{"compound": "hexagonal La2O3", "space_group": "P-3m1", "system": "Si on La's site next to interstitial O, charge +2, spin 1/2, about Cs symmetry, nucleus: La with 8 O at 2.31 to 3.20 Å, 2.59 Å from the atom with the most spin, mean of 2 alike", "method": "HSE06", "remark": "the isotropic part lacks core polarization", "¹³⁹La isotropic hyperfine coupling constant [MHz]": -5.49, "anisotropic ¹³⁹La hyperfine coupling constant b (A∥ = a + 2b) [MHz]": 2.88}